Ca1 I4 Li2 (space group C2/m) by diffusion Monte Carlo on cohesion (with LDA's fixed nodes, against r2SCAN) → correction by diffusion Monte Carlo to the cohesive energy 0.09 eV per atom
As1 F9 O1 Se1 (space group Pnma) by diffusion Monte Carlo on cohesion (with LDA's fixed nodes, against r2SCAN+rVV10) → correction by diffusion Monte Carlo to the cohesive energy -0.05 eV per atom